Simulation summary

[r2SCAN+rVV10] Ni2GeO6 in C2/m: average nearest-neighbor distance at the 6-coordinate Ni site = 1.864 Å